DFT results

- VCr$_{3}$Ru$_{4}$ [Im$\bar{3}$m]: SevenNet-l3i5 (machine-learned potential) volume 13.4 Å³ per atom
- Ta2CrRu [Fm-3m], Cu substituting for Ru, 1 in 8: HSE06 density of electronic states g(E) within roughly 0.4 eV on either side of the Fermi level 0.211 states/eV per atom
- ordered In$_{0.4}$Ga$_{0.4}$Al$_{0.2}$N(100) slab [C2], film 7.4 angstroms in thickness: MS1 (remark: doubtful: it includes the strain energy of another functional's geometry) surface energy 2.31 J/m2
- ScTi$_{3}$AsP [Amm2]: MS-PBEl (remark: doubtful: it includes the strain energy of another functional's geometry) mixing enthalpy with respect to I4mm ScTi$_{3}$As$_{2}$ and I4mm ScTi$_{3}$P$_{2}$ 7.917 meV atom⁻¹